Calculations on the (100) facet of baddeleyite-type TiO2 (space group P21/c, no. 14) (film thickness 4.7 Å) with rev-vdW-DF2 yield an E_vac − E_CBM of 5.50 eV. Measurements on TiO2 (rutile, P42/mnm) find an electron affinity of 4 eV.